[r²SCAN+rVV10] Zn–Si–Ga–O glass (34.2 at.% Zn, 6.4 at.% Si, 5 at.% Ga and 54.4 at.% O) (remark: a learned potential made the glass): density = 4.988 g/cm³, Young's modulus = 92.037 GPa, mean coordination of the cations = 4.181, mean bond length = 1.927 Å, formation energy = -1.888 eV/atom
[r2SCAN meta-GGA] CoTaSi glass (atomic ratio Co:Ta:Si = 74:10:16) (remark: a learned potential made the glass; some cells are partly ordered): density = 9.47 g/cm³
[r²SCAN+rVV10] GeSeS glass (atomic ratio Ge:Se:S = 37:13:50) (remark: a learned potential made the glass): density = 3.29 g/cm³
[r²SCAN+rVV10] amorphous Si65B35 oxide (remark: a learned potential made the glass): density = 2.078 g/cm³, Young's modulus = 44.012 GPa, mean coordination of the cations = 3.652, mean bond length = 1.546 Å, formation energy = -2.832 eV/atom
[r²SCAN+rVV10] Si–Sr–O–N glass (34.7 at.% Si, 7.1 at.% Sr, 21.5 at.% O and 36.7 at.% N) (remark: a learned potential made the glass): density = 3.190 g/cm³, Young's modulus = 143.828 GPa, mean coordination of the cations = 4.496, mean bond length = 1.977 Å, formation energy = -1.793 eV/atom
[r²SCAN+rVV10] GeTeSe glass (atomic ratio Ge:Te:Se = 28:26:46) (remark: a learned potential made the glass): density = 4.675 g/cm³, Young's modulus = 16.891 GPa, mean coordination = 2.590, mean bond length = 2.482 Å, formation energy = -0.108 eV/atom
[r²SCAN+rVV10] amorphous As39Ge30Te31 (remark: a learned potential made the glass): density = 5.19 g/cm³
[r²SCAN+rVV10] B–Ca–Si–Al–O glass (22.9 at.% B, 7.2 at.% Ca, 6.4 at.% Si, 3.6 at.% Al and 59.8 at.% O) (remark: a learned potential made the glass): density = 2.386 g/cm³, Young's modulus = 52.023 GPa, mean coordination of the cations = 4.046, mean bond length = 1.777 Å, formation energy = -2.825 eV/atom
[r²SCAN+rVV10] GaSeS glass (atomic ratio Ga:Se:S = 5:81:14) (remark: a learned potential made the glass): density = 3.976 g/cm³, Young's modulus = 12.117 GPa, mean coordination = 2.130, mean bond length = 2.333 Å, formation energy = 0.020 eV/atom
[r²SCAN+rVV10] amorphous Si80Al20 oxide (remark: a learned potential made the glass): density = 2.306 g/cm³, Young's modulus = 72.489 GPa, mean coordination of the cations = 4.058, mean bond length = 1.650 Å, formation energy = -2.997 eV/atom
[r²SCAN+rVV10] Si–Y–Zr–O–N glass (22.7 at.% Si, 8.7 at.% Y, 6.4 at.% Zr, 44.2 at.% O and 18 at.% N) (remark: a learned potential made the glass): density = 3.829 g/cm³, Young's modulus = 115.655 GPa, mean coordination of the cations = 4.898, mean bond length = 1.977 Å, formation energy = -2.688 eV/atom
[r²SCAN+rVV10] amorphous Ta72Si17Ba11 oxide (remark: a learned potential made the glass): density = 6.531 g/cm³, Young's modulus = 78.233 GPa, mean coordination of the cations = 5.705, mean bond length = 2.072 Å, formation energy = -3.064 eV/atom
[r²SCAN+rVV10] GeTeSe glass (atomic ratio Ge:Te:Se = 23:44:33) (remark: a learned potential made the glass): density = 4.93 g/cm³
[r²SCAN+rVV10] Al–B–O glass (21.6 at.% Al, 18.4 at.% B and 60 at.% O) (remark: a learned potential made the glass): density = 2.578 g/cm³, Young's modulus = 93.940 GPa, mean coordination of the cations = 3.904, mean bond length = 1.653 Å, formation energy = -2.884 eV/atom
[r²SCAN+rVV10] Si–Al–Sr–B–O glass (14 at.% Si, 10.9 at.% Al, 7.8 at.% Sr, 6.2 at.% B and 61.2 at.% O) (remark: a learned potential made the glass): density = 2.924 g/cm³, Young's modulus = 68.080 GPa, mean coordination of the cations = 4.515, mean bond length = 1.945 Å, formation energy = -3.085 eV/atom
[r²SCAN+rVV10] SiTe glass (atomic ratio Si:Te = 45:55) (remark: a learned potential made the glass): density = 4.163 g/cm³, Young's modulus = 23.748 GPa, mean coordination = 2.903, mean bond length = 2.499 Å, formation energy = 0.047 eV/atom
[r²SCAN+rVV10] GeSbSe glass (atomic ratio Ge:Sb:Se = 35:8:57) (remark: a learned potential made the glass): density = 4.65 g/cm³
[r2SCAN meta-GGA] CoB glass (atomic ratio Co:B = 67:33) (remark: a learned potential made the glass): density = 7.944 g/cm³, mean coordination = 11.78, mean bond length = 2.325 Å, formation energy = -0.010 eV/atom
[r²SCAN+rVV10] amorphous B62Si26Zr12 oxide (remark: a learned potential made the glass): density = 2.403 g/cm³, Young's modulus = 40.188 GPa, mean coordination of the cations = 3.613, mean bond length = 1.574 Å, formation energy = -2.766 eV/atom
[r²SCAN+rVV10] amorphous Hf60Al15Zr13Y12 oxide (remark: a learned potential made the glass): density = 7.732 g/cm³, Young's modulus = 144.124 GPa, mean coordination of the cations = 6.171, mean bond length = 2.110 Å, formation energy = -3.672 eV/atom
[r²SCAN+rVV10] Si–Mg–B–O–N glass (29.9 at.% Si, 5.6 at.% Mg, 1.9 at.% B, 51.3 at.% O and 11.3 at.% N) (remark: a learned potential made the glass): density = 2.571 g/cm³, Young's modulus = 104.381 GPa, mean coordination of the cations = 4.070, mean bond length = 1.711 Å, formation energy = -2.545 eV/atom
[r²SCAN+rVV10] GeTeSe glass (atomic ratio Ge:Te:Se = 36:29:35) (remark: a learned potential made the glass): density = 4.865 g/cm³, Young's modulus = 21.363 GPa, mean coordination = 2.713, mean bond length = 2.508 Å, formation energy = -0.082 eV/atom
[r²SCAN+rVV10] Si–Ca–Zr–O–N glass (25.1 at.% Si, 9.2 at.% Ca, 2.6 at.% Zr, 59.9 at.% O and 3.2 at.% N) (remark: a learned potential made the glass): density = 2.77 g/cm³
[r2SCAN meta-GGA] FeHfB glass (atomic ratio Fe:Hf:B = 72:12:16) (remark: a learned potential made the glass): density = 8.83 g/cm³